- Ba2IrAu (space group R3m), +2.4% biaxial strain in the (0001) plane, other dimensions held: DFT-LDA (remark: doubtful: the average over energy may be far from the value at the Fermi level itself, and can even change the other way) density of states within about 0.2 eV of the Fermi energy 0.749 states/eV per atom
- manganese telluride (Mn5Te4) (space group I4/m, tetragonal): MACE-MPA-0 (machine-learned potential) formation energy -0.12 eV/atom
- Bi2AsSeCl (space group I-4m2, tetragonal): DFT-LDA min. optical phonon freq. at Γ (imag. as negative) -77.44 1/cm
- yttrium niobium sulfide (Y6NbS12) (space group R-3, rhombohedral): r2SCAN meta-GGA mean atomic volume 23.4 Å3/atom
- ordered Mg0.4Zn0.6Te (space group Imm2, orthorhombic): SCAN (remark: doubtful: it includes the strain energy of another functional's geometry) formation energy -0.67 eV/atom
- ordered Mg0.25Cd0.25Zn0.5O (space group Cmmm, orthorhombic): DFT-LDA (remark: doubtful: it includes the strain energy of another functional's geometry) formation energy -1.86 eV/atom
- Re3Se2Te4 (space group P-6m2, hexagonal): HISS computed E_g 0.00 eV
- Ni-In compound NiIn5 (space group Pmma, orthorhombic): r2SCAN meta-GGA density of states within about 0.4 eV of the Fermi energy 0.389 states/eV per atom
- sodium chromium selenide (NaCrSe2) (space group P-3m1, trigonal): PET-OMat-S (machine-learned potential) B_0 46 GPa
- Ga2Al2N3P (space group R3m), -1% biaxial strain in the (0001) plane: GGA-PBEsol mean atomic volume 12.6 Å3/atom
- ZnGaAsS (space group R3m, rhombohedral), +1.6% (0001) biaxial strain: r²SCAN+D3(BJ)-ATM strain-induced change in total energy 5.568 meV atom⁻¹, mean in-plane normal stress in the tension-positive convention 2.576 GPa
- ordered Ba0.25Ca0.75O3 (space group C2, monoclinic): vdW-DF3-opt2 mean atomic volume 13.3 Å3/atom